Simulation summary

When a Zr_Ti center (site 2 of 2) in hafnium titanium silicide (HfTi3Si8) (C222) (site fraction 1/6) is calculated with DFT-LDA, the unit cell dimension a is 8.278 Å, the unit-cell parameter b is 8.601 Å, the unit-cell parameter c is 4.828 Å, the mean dopant-site bond length (CN = 10) is 2.748 Å and the volume change per atom is 2.155 %.
When MoCrSiGe (P2_1) is calculated with DFT (PBE), the unit cell dimension a is 4.828 Å, the unit-cell parameter b is 4.842 Å, the unit-cell parameter c is 4.840 Å, the mass per unit volume is 7.299 g/cm^3, the average nearest-neighbour interatomic distance is 2.438 Å and the interaxial angle β in the conventional cell is 91.25 degrees.
When Zn substituting for In (site 1 of 3) in In3Al5N8 (Pm) (1 in 6) is calculated with DFT (r2SCAN), the unit cell dimension a is 5.675 Å, the unit-cell parameter b is 3.216 Å, the unit-cell parameter c is 10.53 Å, the mean dopant-site bond length (CN = 4) is 2.032 Å and the volume change per atom is -1.651 %.
We ran DFT (PBE) on Ga5AlN4P2 (Cm) and found that its unit cell dimension a is 12.73 Å, its unit-cell parameter b is 3.423 Å, its unit-cell parameter c is 8.171 Å and its interaxial angle β in the conventional cell is 106.0 degrees.
We ran DFT (PBEsol) on Re substituting for Mo in MoFe2B4 (Immm) (1 in 5) and found that its unit cell dimension a is 2.957 Å, its unit-cell parameter b is 3.058 Å, its unit-cell parameter c is 12.49 Å, its mean dopant-site bond length (CN = 12) is 2.368 Å and its volume change per atom is -0.209 %.
When a Mg_Si center (site 2 of 7) in Ge3Si7 (Cm) (site fraction 1/21) is calculated with DFT (PBE), the unit cell dimension a is 6.838 Å, the unit-cell parameter b is 3.950 Å, the unit-cell parameter c is 16.30 Å, the mean dopant-site bond length (CN = 4) is 2.563 Å and the volume change per atom is 1.691 %.
We ran DFT (PBEsol) on Ti substituting for Hf in Hf4Co7Ge6 (Im-3m) (12.5% Ti) and found that its unit cell dimension a is 7.737 Å, its mean dopant-site bond length (CN = 12) is 2.725 Å and its volume change per atom is -0.856 %.
When an O_N center (site 5 of 6) in gallium aluminum nitride (Ga5AlN6) (P3m1) (site fraction 1/24) is calculated with DFT (PBEsol), the unit cell dimension a is 3.175 Å, the unit-cell parameter c is 15.54 Å, the mean dopant-site bond length (CN = 4) is 2.003 Å and the volume change per atom is 0.907 %.
When an Al_Sn center in SnSi3Ge4 (P-43m) (site fraction 1/4) is calculated with DFT (r2SCAN), the unit cell dimension a is 5.663 Å, the mean dopant-site bond length (CN = 4) is 2.440 Å and the volume change per atom is -1.229 %.
We ran DFT (r2SCAN) on V6SiAs (Pm-3) and found that its unit cell dimension a is 4.698 Å.
When intermetallic CuAl7 (Pmmm) is calculated with DFT (PBEsol), the unit cell dimension a is 2.816 Å, the unit-cell parameter b is 3.891 Å and the unit-cell parameter c is 11.30 Å.
We ran DFT (PBEsol) on HfTiSi2C4 (P3m1) and found that its unit cell dimension a is 3.229 Å and its unit-cell parameter c is 10.88 Å.
When intermetallic PdAuSn8 (C2) is calculated with DFT (PBEsol), the unit cell dimension a is 6.520 Å, the unit-cell parameter b is 11.49 Å and the unit-cell parameter c is 6.463 Å.
We ran DFT (PBE) on ZnSiCl6 (R-3) and found that its unit cell dimension a is 6.071 Å, its unit-cell parameter c is 16.17 Å, its mass per unit volume is 2.955 g/cm^3, its average nearest-neighbour interatomic distance is 2.277 Å and its smallest interatomic separation is 2.243 Å.
We ran DFT (PBEsol) on Ga2Al5As7 (P1) and found that its unit cell dimension a is 5.676 Å, its unit-cell parameter b is 6.951 Å and its unit-cell parameter c is 8.974 Å.
When a 2D sheet of titanium disulfide is calculated with DFT-LDA, the unit cell dimension a is 3.316 Å and the z_max − z_min of the atomic positions is 2.845 Å.